Calculated properties

r2SCAN predicts that a neutral C-on-N antisite (site 1 of 5) in Ti5NbCN5 in P3m1 (48-atom cell, from the pure elements) has an energy of formation of 1.62 eV.

r²SCAN+D4 gives a neutral indium-on-gallium antisite defect (In_Ga) (next to 3 As and 1 P) in In2GaP2As in Cm, monoclinic (supercell of 36 atoms) a calculated max. energy gap near E_F of 0.929 eV and a calculated occupied-unoccupied gap of 0.929 eV.

LDA gives neutral hydrogen in an interstitial position (H_i) in Sn8Si7C in Cm, monoclinic (supercell of 48 atoms) a calculated occupied-unoccupied gap of 0.000 eV.

LDA predicts that Be16PO15 in Cm, monoclinic has a largest local spin magnetic moment μ_spin of 0.277 μB.

LDA gives ordered GaTe0.5Se0.375S0.125 in P1, triclinic a calculated occupied-unoccupied gap of 0.079 eV.

r²SCAN+D3(BJ) predicts that cadmium at the aluminum position (Cd_Al) in AuAlS2 in Ibam, orthorhombic (substituted fraction x = 1/8) has a substitution energy of 2.23 eV.

HSE12s predicts that a (001) film of Mg2Pd2Ga3 (thickness: approx. 12 Å, indexing: ordered cell, substitution: Al for outermost Ga) has a calculated bandgap of 0.00 eV.

MACE-MPA-0 (machine-learned potential) predicts that neutral hydrogen in an interstitial position (H_i) in Ta2O5 in Cmcm, orthorhombic (42-atom host supercell, O-rich regime) has an energy of formation of -1.24 eV.